Calculated properties

## In$_{4}$N$_{3}$As [P3m1, no. 156], (11$\bar{2}$0) face, 9.2 Å film
HISS results
computed E$_{g}$^dir: 0.413 eV

## RhHg$_{2}$ [P4/mmm, no. 123]
hybrid DFT (HSE06) results
D(E) averaged from about 0.4 eV below to about 0.4 eV above E$_{F}$: 0.286 states/eV per atom

## Mg$_{3}$Ga$_{2}$GeO$_{8}$ [Cm, no. 8], neutral O vacancy (VO) (site 1 of 8), 28-atom cell
hybrid DFT (HSE06) results
computed largest spacing between adjacent energy levels near the Fermi level: 2.834 eV
computed gap between the highest occupied and lowest unoccupied levels: 2.834 eV

## ZrTi$_{2}$Pt$_{9}$ [P4/mmm, no. 123], Cr dopant on a Ti site (CrTi), 1 in 4
DFT-PBEsol results
spin polarisation in the vicinity of the Fermi level: 31.97 %
total spin moment per cell: 3.451 μ_B
maximum spin magnetic moment on a single atom: 3.179 μ_B